First-principles data

According to PBEsol ΔSCF on r2SCAN geometries, Zr on Sc's site in cubic Sc2O3 (Ia-3) (charge -1, on the Sc site with 6 O at 2.08 to 2.16 Å, atom: Sc with 6 O at 2.06 to 2.36 Å, 3.4 Å from the defect) (remark: such values missed their lab check, which had only other elements) has a Sc 2p core-level shift relative to the same site in the perfect crystal of -1.64 eV and a ΔE$_B$(Sc 2p) relative to the perfect-crystal Sc site average of -1.66 eV.